r2SCAN+U gives Mn2Fe3Sb(PO4)6 in R3 a mean Bader basin volume (Mn) of 11.7 Å³, a mean Bader basin volume (Fe) of 7.5 Å³, a mean Bader basin volume (Sb) of 8.7 Å³, a mean Bader basin volume (P) of 2.8 Å³ and a mean Bader basin volume (O) of 15.5 Å³.
r2SCAN+rVV10 gives Ba2Pb(OH)6 in R-3 a mean Bader basin volume (Ba) of 24.3 Å³, a mean Bader basin volume (Pb) of 21.7 Å³, a mean Bader basin volume (O) of 16.5 Å³ and a mean Bader basin volume (H) of 1.9 Å³.